We ran DFT-PBE on LuNbO₄ in P2/c and found that its mean atomic volume is 11.9 Å3/atom. We ran MACE-MPA-0 (machine-learned potential) on Li₂NbBiO₆ in R3 and found that its mean atomic volume is 12.5 Å3/atom. We ran MACE-MPA-0 (machine-learned potential) on IrCu₃Al₈ in C222 and found that its mean atomic volume is 15.2 Å3/atom. We ran PET-OMat-S (machine-learned potential) on Ni₂InSn in Fm3̄m (-1% biaxial strain parallel to (001)) and found that its mean atomic volume is 15.7 Å3/atom.